Simulation summary

With rev-vdW-DF2 on r2SCAN+rVV10 geometries, we obtain for single Cu atom on suspended single-layer 1T-HfS₂ with one V_S in the top face (remark: the same calculation in r2SCAN+rVV10 missed its lab check) an E_sheet + E_free atom − E_sheet+atom at the most stable site of 3.30 eV, a transition-state energy relative to the isolated atom, for passage through the sheet of -1.70 eV, an energy of the most strongly bound site measured from the adatom state on the pristine sheet of -0.76 eV and an energy at the through-sheet saddle point with respect to an adatom on the defect-free sheet of 0.83 eV.

With RPBE on r2SCAN+rVV10 geometries, we obtain for one Cu adatom on free-standing monolayer 1H-MoS₂ with three vacant S columns around one ring (remark: the same calculation in r2SCAN+rVV10 missed its lab check) an E_sheet + E_free atom − E_sheet+atom at the most stable site of 3.14 eV, a transition-state energy relative to the isolated atom, for passage through the sheet of -1.42 eV, an energy of the most strongly bound site measured from the adatom state on the pristine sheet of -2.36 eV and an energy at the through-sheet saddle point with respect to an adatom on the defect-free sheet of -0.65 eV.

With RPBE on rev-vdW-DF2 geometries, we obtain for single Pb atom on freestanding 1H-TaS₂ monolayer with one S vacancy in the top S layer (remark: the same calculation in r2SCAN+rVV10 missed its lab check) an E_sheet + E_free atom − E_sheet+atom at the most stable site of 2.77 eV, a transition-state energy relative to the isolated atom, for passage through the sheet of 3.14 eV, an energy of the most strongly bound site measured from the adatom state on the pristine sheet of 0.23 eV and an energy at the through-sheet saddle point with respect to an adatom on the defect-free sheet of 6.13 eV.

Calculations on isolated Zn atom on free-standing monolayer 1H-MoS₂ containing a tilt grain boundary of misorientation angle 21.8° made of 5- and 7-membered rings with S-S homoelemental bonds with rev-vdW-DF2 on r2SCAN+rVV10 geometries (remark: the same calculation in r2SCAN+rVV10 missed its lab check) yield an E_sheet + E_free atom − E_sheet+atom at the most stable site of 0.46 eV and an energy of the most strongly bound site measured from the adatom state on the pristine sheet of -0.30 eV.